First-principles data

CaBi2Mg2Si3O12 (space group I41/acd, No. 142)
functional: MPB, on r2SCAN with the gap of HSE06
shortest wavelength at which a waveguide's dispersion is anomalous: 640 nm

LaYAl2O6 (space group Pmn21, No. 31), gap: G0W0
functional: MPB, on r2SCAN with the gap of G₀W₀@r2SCAN
shortest wavelength at which a waveguide's dispersion is anomalous: 480 nm

ZrS3 (space group P21/m, No. 11)
functional: MPB, on r2SCAN+rVV10 with the gap of HSE06
shortest wavelength at which a waveguide's dispersion is anomalous: 806 nm

Hf2SnO6 (space group Pbcn, No. 60), gap: HSE06
functional: MPB, on r2SCAN with the gap of HSE06
shortest wavelength at which a waveguide's dispersion is anomalous: 543 nm

YAlTeO6 (space group P-31c, No. 163)
functional: MPB, on r2SCAN with the gap of HSE06
shortest wavelength at which a waveguide's dispersion is anomalous: 570 nm

AlSi4C4N (space group R3m, No. 160)
functional: MPB, on r2SCAN with the gap of HSE06
shortest wavelength at which a waveguide's dispersion is anomalous: 505 nm

BiB3O6 (space group Pca21, No. 29)
functional: MPB, on r2SCAN with the gap of HSE06
shortest wavelength at which a waveguide's dispersion is anomalous: 585 nm

β-TeO3
functional: MPB, on r2SCAN with the gap of HSE06
shortest wavelength at which a waveguide's dispersion is anomalous: 778 nm

Be5CN2 (space group I-4m2, No. 119)
functional: MPB, on r2SCAN with the gap of HSE06
shortest wavelength at which a waveguide's dispersion is anomalous: 476 nm

AgGaP2Se6 (space group P-31c)
functional: MPB, on r2SCAN with the gap of HSE06
remark: the shortest wavelength that was tried
shortest wavelength at which a waveguide's dispersion is anomalous: 1001 nm

La2MgTiO6 (space group P21/c)
functional: MPB, on r2SCAN with the gap of HSE06
shortest wavelength at which a waveguide's dispersion is anomalous: 584 nm

ZnBeSi2N4 (space group P21, No. 4)
functional: MPB, on r2SCAN with the gap of HSE06
shortest wavelength at which a waveguide's dispersion is anomalous: 500 nm

BiSiBO5 (space group P31, No. 144)
functional: MPB, on r2SCAN with the gap of HSE06
shortest wavelength at which a waveguide's dispersion is anomalous: 634 nm

LiSr2La3Al2Ta2O15 (space group R-3c, No. 167)
functional: MPB, on r2SCAN with the gap of HSE06
shortest wavelength at which a waveguide's dispersion is anomalous: 558 nm

CaCdSeS (space group R3m)
functional: MPB, on r2SCAN with the gap of HSE06
shortest wavelength at which a waveguide's dispersion is anomalous: 679 nm